TASK run on N substituting for O, with F added, near the a-SiO2/a-InGaZnO4 interface, depth in a-InGaZnO4 = 3.0 Å, relative to interface 1 (remark: one site in one model; one charge is only metastable; includes a wider rearrangement of the stack; an unsure charge correction; its depth differs with its charge; the same calculation in HSE06 missed its lab check) finished: transition level above valence band of amorphous InGaZnO4 (+5/+4) = -2.43 eV